Simulation summary

## PdNi2Ge2Si (P4mm)
OFR2 results
density of states N(E) averaged over approximately EF ± 0.4 eV: 0.442 states/eV per atom

## Ba3In2O6 (I4/mmm), cesium substituting for barium (Cs_Ba) (22-fold site), sublattice concentration 1/9
r²SCAN+D3(BJ) results
remark: doubtful
total spin moment per cell: 0.066 Bohr magnetons
highest spin magnetic moment among all atomic sites: 0.210 Bohr magnetons

## Ca4ZrPd5, (110) film, thickness ≈ 10 Å, indexed as {110} in the underlying cubic cell, Cd substituted for the outermost Ca
HISS results
computed bandgap energy: 0.00 eV

## InGa4As4Sb (100) (Imm2), film 8.3 angstroms in thickness
N12 results
ionization potential (IP): 4.46 eV